Calculated properties

tetragonal praseodymium vanadate (I4₁/amd, no. 141), element: Li | DFT (r2SCAN) | maximum strain on full Li insertion: 1.8 % | mean potential for lithium intercalation: 1.26 V | Li intercalation capacity: 102 mAh/g